Calculated properties

zinc-blende GaAs, vacancy-O pair (V_Ga–O_As), charge -1, spin 1/2, about Cs symmetry, nucleus: As with 4 Ga at 2.45 to 2.50 Å, 4.17 Å from the atom with the most spin, mean of 2 alike by HSE (remark: the isotropic part lacks core polarization; in a test radical the isotropic part was over 25% off the all-electron value) → ⁷⁵As hyperfine principal component A1 (ordered by increasing magnitude) 3.73 MHz, intermediate-magnitude principal value of the ⁷⁵As hyperfine tensor 4.72 MHz, arsenic-75 hyperfine tensor eigenvalue with the largest absolute value 51.0 MHz
low-density a-InGaZnO4 model with ρ = 5.53 g·cm⁻³, O atom (bonded to 1 In, 1 Ga and 1 Zn; to 1 In, 1 Ga and 2 Zn without the defect; 2.79 Å from the defect) at an O vacancy holding one H (charge -1; as H on metal; the missing O was bonded to 2 In and 1 Ga; nearest metals In at 1.4 Å, In at 2.1 Å, Ga at 2.7 Å, Ga at 3.2 Å and Zn at 3.2 Å) by r²SCAN (remark: such values missed their lab check; a learned potential made the glass; it may ionize in a larger cell; metals trap two of the electrons, and in HSE06 such forms are almost never as stable as charge +1) → oxygen-17 quadrupolar coupling C_Q 5.11 MHz, electric field gradient asymmetry parameter 0.22
BCl3 adsorbed on bare Cu(111), coverage 1.14 per nm², intact by r2SCAN+rVV10 → surface preparation energy (distortion to the adsorption geometry) 0.09 eV, molecular deformation energy on adsorption 1.70 eV, interaction energy between the deformed adsorbate and the deformed surface -2.52 eV, nonlocal vdW term of the adsorption energy -0.48 eV, adsorption-induced change in zero-point energy -0.02 eV, maximum harmonic frequency of the adsorbate 631 cm-1
the asymmetric 52.2° grain boundary (5 -11 3)/(-5 -9 7) (Σ31) in fluorite NiSi2 by PBEsol + Landauer transport (remark: the same calculation in r2SCAN missed its lab check on pure metals' clean boundaries; may not be converged) → resistance–area product (RA) 3.15 fΩ m², electron reflection coefficient R (mean), (5 -11 3) side incidence 64.7 %, electron reflection coefficient R (mean), (-5 -9 7) side incidence 66.1 %, Landauer conductance per unit area 0.2076 ×10¹⁵ S/m²
Al3Hf(112) surface Al vacancy (D022, Al-terminated), terminating atoms displaced, lowest energy found at the periodicity of the truncated bulk by RPBE (remark: the same calculation in r2SCAN missed its lab check on pure metals' adatoms; its lowest form is Hf vacancy plus Hf on Al's site) → activation energy for migration along [11-1] 1.75 eV, activation energy for diffusion along [11-1] (formation + migration), stoichiometric crystal at 300 °C 2.61 eV, hopping barrier along [11-1] measured from the deepest metastable state on the hop path 1.36 eV, Em (⊥ [11-1]) 0.82 eV, Q⊥ (E_f + Em) for diffusion perpendicular to [11-1], stoichiometric crystal at 300 °C 1.69 eV, diffusion barrier across [11-1] measured from the lowest-energy metastable state on the pathway 0.44 eV
MgPt5As (P4/mmm), r2SCAN structure by r²SCAN → resistivity–mean free path product for transport along a, constant-λ approximation 16.1 ×10⁻¹⁶ Ω m², ρλ along the c axis at constant λ 17.2 ×10⁻¹⁶ Ω m², ρ×λ figure of merit (constant mean free path, from the isotropic average of the conductivity tensor) 16.4 ×10⁻¹⁶ Ω m²
TS for gas-phase protolytic ligand exchange between NbF5 and (CH3)2NNH2 forming Nb(CH3N(CH3)NH)F4 with release of HF, reaction path with spin multiplicity 1 by ωB97X-D3(BJ) → magnitude of the imaginary wavenumber 789 cm-1, Hirshfeld charge of the first reactant fragment -0.32 e
α-quartz SiO2, O-site C, charge +2, C1 symmetry, local vibrational mode: the only one found about its light atoms, mainly a stretch of O-C by r²SCAN (remark: its lab check passed, but had no case like this; further local modes may be missing) → Δω_harm (¹²C→¹³C at defect C) -33.5 cm-1, harmonic isotopic shift on replacing ¹⁶O with ¹⁸O at a site 1.27 Å from the defect's C -32.3 cm-1